Calculated properties

Cu$_{2}$U$_{3}$Se$_{7}$ (P6$_{3}$, hexagonal) by r²SCAN shifted to the HSE06 gap => refractive index at 589 nm (across c) 3.46, refractive index at 589 nm (along c) 3.54
SrLa2H8 (Immm) by r²SCAN shifted to the HSE06 gap => refractive index at 589 nm (along a) 2.65, refractive index at 589 nm (along b) 2.61, refractive index at 589 nm (along c) 2.51
Ra$_{3}$In$_{4}$O$_{9}$ (R$\bar{3}$m, rhombohedral) by r²SCAN shifted to the HSE06 gap => refractive index at 589 nm (across c) 2.09, refractive index at 589 nm (along c) 2.16
β-RbMnCl$_{3}$·2H$_{2}$O by r²SCAN+U shifted to the HSE06 gap => refractive index at 589 nm (at 46° from a) 1.63, refractive index at 589 nm (at 37° from b) 1.64, refractive index at 589 nm (at 33° from c) 1.70
Tl4GeSiSe6 (P1) by r²SCAN+rVV10 shifted to the HSE06 gap => refractive index at 589 nm (at 34° from b) 3.14, refractive index at 589 nm (at 50° from a) 3.29, refractive index at 589 nm (at 28° from c) 3.77
Ba$_{2}$CoRuO$_{6}$ (Cm, monoclinic) by r²SCAN+U shifted to the HSE06 gap => refractive index at 589 nm (along b) 2.77, refractive index at 589 nm (at 12° from a) 2.96, refractive index at 589 nm (at 13° from c) 3.21
Cd$_{2}$AsCl$_{2}$ (P2$_{1}$/c, monoclinic) by r²SCAN+rVV10 shifted to the HSE06 gap => refractive index at 589 nm (along b) 2.43, refractive index at 589 nm (perpendicular to the bc plane) 2.45, refractive index at 589 nm (along c) 2.57
Ba$_{3}$BAsS$_{7}$ (Pnma, orthorhombic) by r²SCAN+rVV10 shifted to the HSE06 gap => refractive index at 589 nm (along a) 2.23, refractive index at 589 nm (along b) 2.36, refractive index at 589 nm (along c) 2.33